Simulation summary

| formula | space group | system | functional | remark | result |
|---|---|---|---|---|---|
| α-quartz SiO2 | - | nearest-neighbor C_Si–K_i pair, charge 0, spin 1/2, about C1 symmetry, nucleus: C with 3 O at 1.31 to 1.38 Å and 1 K at 3.04 Å, part of the defect and with the most spin | DD-PBE0 on HSE06 geometries | - | ¹³C Fermi contact term a 501 MHz; dipolar part of the ¹³C hyperfine interaction, (A∥ − A_iso)/2 72.2 MHz; Voronoi spin population of the atom 0.687 electrons |
| non-crystalline Ga-Zn oxide of metal composition Ga:Zn = 2:1 | - | Zn atom (bonded to 4 O at 1.98 to 2.13 Å), pristine structure from quench run 4 | HSE06 on r²SCAN geometries | such values missed their lab check; a learned potential made the glass | C_Q(⁶⁷Zn) -22.3 MHz |
| cubic rocksalt (B1) AlN with zinc and molybdenum substituting 25% and 8.33% of the cations, respectively | - | zero stress, one Al32Zn12Mo4N48 special quasirandom structure (SQS) | LDA | not checked against measurements | a 4.113 Å |
| monoclinic ZrO2 | P21/c | Ag on Zr's site, net spin 1 μB at charge 0 and 0 μB at charge -1 | HSE06 | one charge is never the lowest (negative U); the same atoms are lower as another defect; such energies were too low in their lab check | vertical luminescence energy for conduction-band electron capture, initial defect charge 0 2.72 eV |
| reaction Mo(PhEt)2* → Mo(cyclo[C(CHCH3)CHCHCHCHCH])(PhEt)* + H* on Mo(321) precovered with 7.8 O per nm² | - | 1.67 nm² cell, PhEt: ethylbenzene | RPBE//rev-vdW-DF2 | a pose with a barely broken bond is lower; an adsorbate's ring lies on the surface, and has nearly left its metal; an adsorbed state may be short-lived; the reactant is unbound in this method, so this means little | activation barrier relative to the adsorbed reactant 0.81 eV |
| reaction 3 HfCpCl3(g) + 11/2 (CH3)2NNH2(g) → Hf3N4(s) + 3 CpH(g) + 11/2 CH3NCH2(g) + 3/2 H2(g) + 1/2 N2(g) + 9 HCl(g) + 1/2 NH3(g) | - | - | r²SCAN+rVV10//rev-vdW-DF2 | this method missed its lab check, putting depositions too far uphill | ΔE_elec of reaction 8.26 eV; thermodynamic driving force as ΔG of reaction at 200 °C, each gas at 1 bar -1.22 eV; thermodynamic driving force as ΔG of reaction at 300 °C, each gas at 1 bar -2.79 eV; thermodynamic driving force as ΔG of reaction at 400 °C, each gas at 1 bar -4.37 eV |
| first intermediate in the aqueous cleavage of the Si-H bond of SiH2(GeH3)-H (a cluster model of SiGe) by OH⁻ with N(CH3)4⁺ | - | 3 further explicit waters, etchant at 1 mol/L, its parts already together, associative path; at this point: adduct | ωB97M-V/SMD//B3LYP-D4 | - | WBI of the Si–H bond to the leaving group 0.91; central Si atomic charge (IAO) 0.82 e; charge of the departing H atom in the intrinsic atomic orbital basis -0.17 e; Wiberg bond order of the new Si–O bond 0.52 |
| zinc-blende InP | F-43m | Tc_In center, lowest formation energy configuration for each q | HSE06 | - | (+2/+1) charge transition level above the VBM at +1.5% hydrostatic volume change 0.054 eV; ε(+2/+1) − E_VBM under [110] uniaxial stress at +1% strain 0.000 eV |
| one Si atom on free-standing graphene with a 21.8° tilt boundary of pentagons and heptagons | - | at the transition state for passing through | r²SCAN+rVV10 | bonds of the sheet break open | distance d from the membrane midplane 0.61 Å; Bader net charge Q_Si 2.73 e; atomic magnetic moment of Si, integrated over the PAW sphere 0.00 μ_B; shortest distance between the guest Si and the C atoms of the sheet 1.79 Å; largest atomic shift in the 2D host lattice 1.70 Å; strain energy of the sheet 12.01 eV |
| 2H-AlN | - | Sb_N center, charge -1, spin 1/2, about Cs symmetry, nucleus: Al with 4 N at 1.90 to 1.94 Å, 3.24 Å from the atom with the most spin | PBEsol on HSE06 geometries | the isotropic part lacks core polarization | ²⁷Al isotropic hyperfine coupling constant 52.2 MHz; ²⁷Al anisotropic hyperfine constant b (A∥ = a + 2b) 0.78 MHz |
| tetragonal SrTiO3 | I4/mcm | H_i center, charge +1, C1 but nearly C2v symmetry, local vibrational mode: the 2nd highest of 2, a bend or wag of H across its bond to O | PBEsol at r²SCAN's lattice | the perfect host has unstable modes in r2SCAN | harmonic frequency 967 cm^-1 |
| V2N | P-31m | Ca_V center | optB86b-vdW on r²SCAN geometries | not checked against measurements | dissolution energy of Ca with elemental bulk Ca and V as reference states 2.91 eV |
| interstitial H near the interface of amorphous Al2O3 on ZnO(11-20) | - | 1.8 Å inside a-Al2O3 from interface 1, coordinated by 1 O (q = +1) or 1 Al (q = -1) | HSE06 | one site in one model; one charge is only metastable; not converged with the cell's size; this method missed its lab check | E(+1/0) − EV, with EV of ZnO 5.57 eV; distance below the ZnO CBM of the Fermi level at which charge states +1 and 0 have equal formation energy -3.04 eV; trap energy ET − EV for the +1/0 transition, with respect to the a-Al2O3 valence band 5.41 eV; energy from the +1/0 transition level up to the amorphous Al2O3 CBM 0.03 eV; E(+1/-1) − EV, with EV of ZnO 3.64 eV; distance below the ZnO CBM of the Fermi level at which charge states +1 and -1 have equal formation energy -1.11 eV |
| TaB2 | P6/mmm | vanadium diffusing by the vacancy mechanism, replacing tantalum, with a tantalum-site vacancy as its partner | r2SCAN | - | QB(V, TS) from Bader charge analysis 1.09 e; m_V at the TS 0 μ_B; relaxation volume ΔV_rel at the transition state 0.5 Å^3; minimum V-B distance at the transition state 2.20 Å; minimum V-Ta distance at the transition state 2.49 Å |
| surface reaction SiH2Cl2* → SiH2Cl* + Cl* on silicon-terminated Mo3Si(110) precovered with 3.7 PF3/nm² | - | surface cell area 1.35 nm² | harmonic transition-state theory on r²SCAN+rVV10//rev-vdW-DF2 | the same calculation in rev-vdW-DF2 missed its lab check on clean surfaces' barriers; the layer rearranges into a higher form than its reference, and a lower one may exist; an adsorbed state may be short-lived | log10(kf/s⁻¹) at 200 °C 7.8; log10(kf/s⁻¹) at 300 °C 8.7; log10(kf/s⁻¹) at 400 °C 9.3 |
| amorphous In-Ga-Zn oxide (In:Ga:Zn = 1:3:6) | - | O atom (bonded to 1 In and 3 Zn; 2.57 Å from the defect) at an O vacancy holding one H (charge -1; as H on metal; the missing O was bonded to 1 In, 1 Ga and 2 Zn; nearest metals Zn at 1.5 Å, Ga at 1.7 Å, Zn at 2.0 Å, In at 2.6 Å and Ga at 3.5 Å) | LAK on r²SCAN geometries | such values missed their lab check; a learned potential made the glass; metals trap two of the electrons, and in HSE06 such forms are almost never as stable as charge +1 | electric quadrupole coupling constant C_Q of the O-17 nucleus -1.75 MHz |
| gaseous NFCl | - | name: chlorofluoronitrogen | binary-encounter-Bethe (BEB) theory on G0W0 levels//ωB97X-D3(BJ) | this method missed its lab check | maximum total electron-impact ionization cross section 5.91 Å² |
| RhAl | Pm-3m | randomly placed Mg atoms on Al sites, 11.8 per 100 lattice sites, or 24% of the Al sites | PBEsol | - | typical nearest-neighbor distance d(Mg–Mg) 2.96 Å; typical distance d(Mg–Al) to the closest Al atom 2.97 Å; typical distance d(Mg–Rh) to the closest Rh atom 2.60 Å; typical nearest-neighbor distance d(Al–Al) 2.99 Å; typical distance d(Al–Rh) to the closest Rh atom 2.54 Å; typical nearest-neighbor distance d(Rh–Rh) 2.93 Å |
| the reaction HfH(NH2)CpCl* → Hf(NH2)CpCl* + H* on Hf/N-terminated HfN(100) | - | - | optB88-vdW//rev-vdW-DF2 | this method puts whole depositions too far uphill | ΔE_rxn (species adsorbed separately) 0.72 eV |
| aqueous Si–Ge oxidation reaction between HOCl and the SiH2(GeH3)–GeH3 molecular cluster model of SiGe | - | 1 M etchant, 3 extra explicit solvent waters, competing path to the lowest found, oxidation in multiple steps | ωB97M-V/SMD//B3LYP-D4 | this method missed its lab check; only the oxidant's O transfer was searched, and its Cl transfer may be much faster; ωB97M-V's barriers for Ge and SiGe are far above those from measured etch rates | Gibbs free energy of activation ΔG‡ at 25 °C for the greatest climb from the reactants or any previously reached minimum 114.4 kJ/mol |
| CCO adsorbed on Rh(111) precovered with 3.0 CHC per nm² | - | 1.01 nm² cell | rev-vdW-DF2 | this method missed its lab check on clean surfaces | E_form (ref. CH4(g), H2O(g), H2(g)) 2.97 eV; change in adsorption energy relative to the clean surface (positive = weaker binding) 0.17 eV |
| clean (111) surface of copper | - | surface Cu atom (bonded to 9 Cu, and to N of the adsorbate; 0.2 Å above the adsorbate-free surface's top heavy atom; one of 2 alike) beside the adsorbed product of the step Ta(NMe2)5 → Ta(NMe2)4* + NMe2*, surface coverage 1.14 nm⁻² | r²SCAN on r²SCAN+rVV10 geometries | the product may have lower forms | atoms-in-molecules (AIM) charge on Cu in the ground state 0.17 e; final-state partial charge on Cu from Bader analysis, including the charge of the core hole 0.67 e |
| wurtzite GaN | P63mc | nearest-neighbor Cd_Ga–Zn_Ga pair, charge -1, spin 1/2, about C1 symmetry, nucleus: Ga with 4 N at 1.92 to 1.95 Å, 1.92 Å from the atom with the most spin | DD-PBE0 on HSE06 geometries | - | ⁶⁹Ga nuclear quadrupole coupling eQV_zz/h 5.18 MHz; Voronoi spin population of the atom -0.003 electrons |
| non-crystalline In-Zn oxide of metal composition In:Zn = 1:1 | - | O atom (bonded to 2 In and 2 Zn; 3.20 Å from the defect) at an O vacancy (charge 0; the missing O was bonded to 2 In and 2 Zn; nearest metals In at 1.4 Å, Zn at 1.7 Å, In at 2.6 Å, Zn at 2.7 Å and Zn at 3.0 Å) | r2SCAN | such values missed their lab check; a learned potential made the glass; it may ionize in a larger cell | electric quadrupole coupling constant C_Q of the O-17 nucleus -2.53 MHz; asymmetry parameter of the nuclear quadrupole interaction 0.88 |
| polar orthorhombic HfO2 | Pca21 | nearest-neighbor C_O–Ti_Hf pair, charge +1, spin 1/2, on the O site with 3 Hf at a mean 2.10 Å, about C1 symmetry, nucleus: C with 1 O at 1.41 Å, 1 Ti at 1.94 Å and 1 Hf at 2.28 Å, part of the defect and with the most spin | DD-PBE0 on HSE06 geometries | this charge is never the stable one; the electron may be partly the host's own | ¹³C Fermi contact term a 57.9 MHz; dipolar part of the ¹³C hyperfine interaction, (A∥ − A_iso)/2 54.8 MHz; Voronoi spin population of the atom 0.620 electrons |
| Zr | P63/mmc | Au_Zr center | optB86b-vdW on r²SCAN geometries | not checked against measurements | E_sol(Au) vs. bulk Au -0.84 eV |
| amorphous In-Ga-Zn oxide (In:Ga:Zn = 2:1:3) | - | O atom (bonded to 1 In, 1 Ga and 2 Zn; 3.34 Å from the defect) at an O vacancy with two H 3.6 and 3.9 Å away (charge +2; as one H on metal and a hydroxyl; the missing O was bonded to 1 In and 3 Zn; the metals nearest to the vacant site are Zn at 1.7 Å, Zn at 2.2 Å, Zn at 2.2 Å, In at 2.5 Å and Zn at 3.0 Å) | LAK on r²SCAN geometries | such values missed their lab check; a learned potential made the glass | electric quadrupole coupling constant C_Q of the O-17 nucleus 3.91 MHz |
| Si2CN4 | Aea2 | Cr on Si's site | DD-RSH-CAM | less sure for a partly filled d or f shell; this method missed its lab check | (+/0) defect level above the top of the valence band 0.86 eV; (+/0) defect level below the bottom of the conduction band 6.59 eV; (0/−) defect level above the top of the valence band 2.64 eV; (0/−) defect level below the bottom of the conduction band 4.81 eV |
| rhombohedral BaTiO3 | - | Nb_Ti center, optimal growth conditions for doping, Nb at 0 eV and Ti at -1.25 eV on a chemical-potential scale where the pure elements are 0 | r²SCAN with HSE06 band edges + a polaron self-interaction correction | not checked against measurements | formation energy in the 0 charge state with the Fermi level at the valence band maximum 0.23 eV |
| reaction SiI* + H* → HI* + Si* on Si-terminated NiSi2(111) precovered with 15.6 Si per nm² | - | surface cell area 1.15 nm² | harmonic transition-state theory on RPBE//rev-vdW-DF2 | the surface itself rearranges; no saddle, and the path may rise further | lg(kf/s⁻¹) at 200 °C, site-normalised, unit coverages -3.0; lg(kf/s⁻¹) at 300 °C, site-normalised, unit coverages -0.2; lg(kf/s⁻¹) at 400 °C, site-normalised, unit coverages 1.8 |
| cleavage of the Si–O bond of Si(OSiH3)(CH3)2–OSiH3, a molecular model of a low-κ organosilicate dielectric, by a pair of HF molecules in water | - | 3 extra explicit H2O, [preassociated etchant] = 1 M, associative alternative to the lowest-energy path found | ωB97M-V/SMD//B3LYP-D4 | this method missed its lab check | Gibbs free energy of activation ΔG‡ at 25 °C for the greatest climb from the reactants or any previously reached minimum 78.2 kJ/mol |
| bare β-Ga2O3(010) | - | C atom (bonded to O and Mo, and to O of the surface) of intact adsorbed Mo(CO)6, coverage 0.73 per nm² | HSE06 ΔSCF on r²SCAN+rVV10 geometries | not checked against measurements; the surface is metastable, as it has a lower form; less sure, as electrons probably drifted into a level that the hole pulls down | C 1s CLS relative to the C bonded to O and Mo in gas-phase molybdenum hexacarbonyl 0.44 eV |